First-principles data

r²SCAN gives rhombohedral CaPt5Sb (R-3) a partial DOS of Ca 3d states at E_F per eV and Ca atom of 0.16, a partial DOS of Pt 5d states at E_F per eV and Pt atom of 0.79, a partial DOS of Sb 5s states at E_F per eV and Sb atom of 0.061 and a partial DOS of Sb 5p states at E_F per eV and Sb atom of 0.39.

r²SCAN predicts that orthorhombic LaCoAl (Pnma) has a computed E_gap of 0.00 eV.

r2SCAN+rVV10 gives monoclinic Na3NdTm2Se6 (C2/m) (remark: 4f levels left out) a hull distance of 6 meV per atom and a D_calc of 5.63 g/cm³.

HSE predicts that cubic Ba2InIrO6 (Fm-3m) has a computed lowest direct bandgap of 1.29 eV.

r2SCAN+SOC gives orthorhombic Y3AsSe6 (Cmc21) a magnitude of the valence-band spin splitting of 36 meV, a conduction-band spin splitting of 0.00 meV and a spin-splitting coefficient α_CB of 0.07 eV Å.

r²SCAN predicts that monoclinic Ca2RuSn2 (C2/m) has an elastic modulus c44 of 30.2 GPa, an elastic modulus c55 of 26.6 GPa, an elastic modulus c66 of 31.8 GPa, an elastic modulus c15 of 0.8 GPa, an elastic modulus c25 of 5.0 GPa and an elastic modulus c35 of -0.4 GPa.

r²SCAN gives rhombohedral Gd2Pd6Si (R-3m) a partial DOS of Gd 5d states at E_F per eV and Gd atom of 0.43, a partial DOS of Gd 4f states at E_F per eV and Gd atom of 0.025, a partial DOS of Pd 4d states at E_F per eV and Pd atom of 0.12 and a partial DOS of Si 3p states at E_F per eV and Si atom of 0.36.

r²SCAN predicts that trigonal TiTa4Nb (P-3m1) has a Nb quadrupolar coupling constant C_Q (absolute value) of 3.73 MHz and a highest NQR transition frequency for Nb of 0.622 MHz.